Ag5SnSe6 (silver tin selenide) (C2/m, #12) / LDA / density of states within about 0.4 eV of the Fermi level 0.415 states/eV per atom
AlB2-type TaB2 (P6/mmm), Se substituting for B, 1 in 16 / rMS-RPBEl / density of states within about 0.4 eV of the Fermi level 0.354 states/eV per atom
uranium dodecaboride (Fm-3m, #225) / rVV10 / density of states within about 0.4 eV of the Fermi level 0.322 states/eV per atom
Co3AuN (cobalt gold nitride) (Pm-3m, #221), neutral Co vacancy, cell size N_atoms = 35 / r²SCAN / density of states within about 0.4 eV of the Fermi level 0.569 states/eV per atom / spin polarisation near the Fermi level -66.19 % / net spin moment of the cell 33.98 μB / largest spin moment on one atom 1.705 μB
Au2GaSn2 intermetallic (Cmc21, #36) / HSE / density of states within about 0.4 eV of the Fermi level 0.233 states/eV per atom
A15 IrMo3 / OFR2 / density of states within about 0.4 eV of the Fermi level 1.117 states/eV per atom
BaMn2As2O (P4/mmm), neutral As vacancy, 24-atom cell / GGA-PBEsol / density of states within about 0.4 eV of the Fermi level 0.534 states/eV per atom / net spin moment of the cell 0.000 μB / largest spin moment on one atom 3.222 μB
VWIr2 intermetallic (P4/mmm, #123), neutral Ir-on-vanadium antisite, cell size N_atoms = 32 / optB88-vdW / density of states within about 0.4 eV of the Fermi level 0.729 states/eV per atom
HfMn2Pt9 intermetallic (P4/mmm, #123), neutral Pt vacancy (site 4 of 4), cell size N_atoms = 24 / mBEEF / density of states within about 0.4 eV of the Fermi level 0.649 states/eV per atom / spin polarisation near the Fermi level 19.05 % / net spin moment of the cell 17.63 μB / largest spin moment on one atom 4.179 μB
NiPdSe2 (Pnnm) / vdW-DF3-opt1 / density of states within about 0.4 eV of the Fermi level 0.643 states/eV per atom
ScFe2SiC (Cmcm) / BLYP / density of states within about 0.4 eV of the Fermi level 0.841 states/eV per atom
FeIr2Rh intermetallic (Pmm2, #25) / GGA-PBEsol (remark: not the ground state) / density of states within about 0.4 eV of the Fermi level 1.134 states/eV per atom / spin polarisation near the Fermi level -5.04 % / largest spin moment on one atom 2.396 μB
CV2 (P-3m1), Bi substituting for V, 5.56% Bi / mBEEF / density of states within about 0.4 eV of the Fermi level 0.522 states/eV per atom
Ba3Sc2BiO9 (P-3m1) / GGA-PBEsol / density of states within about 0.4 eV of the Fermi level 0.596 states/eV per atom
ordered TaSe1.5Te0.5 (P-6m2, #187) / SG4 / density of states within about 0.4 eV of the Fermi level 0.737 states/eV per atom
HfZr2PtTe8 (P3m1), Sb substituting for Te (site 3 of 8), 1 in 32 / GAM / density of states within about 0.4 eV of the Fermi level 0.301 states/eV per atom